With r2SCAN+rVV10//rev-vdW-DF2, we obtain for the decomposition of surface-bound MoO2F2 to surface-bound MoOF2 and O on Mo(110) with 10.7 coadsorbed H atoms per nm² (cell cross-section 1.12 nm^2) (remark: the same calculation in rev-vdW-DF2 missed its lab check on clean surfaces' barriers; only an estimate, as no saddle converged) a forward activation barrier from the adsorbed reactant of 0.41 eV and a transition-state energy relative to the gas-phase reactant of -3.62 eV.

Calculations on ring-opening reaction of cyclo[C(C)CCCCHCH]* to adsorbed CC(C)CHCHCC over Ru(10-15) with r2SCAN+rVV10//rev-vdW-DF2 (remark: the same calculation in rev-vdW-DF2 missed its lab check) yield a forward activation barrier from the adsorbed reactant of 0.88 eV.